First-principles data

Compound  System  Theory  Remark  net spin magnetic moment in charge state -4 [μ_B]
V_O with 2 N substituting for 2 adjacent O, near the amorphous Al2O3/amorphous SiO2 interface  1.2 Å from interface 1 on the amorphous Al2O3 side  HSE06 hybrid DFT  one site in one model  0.00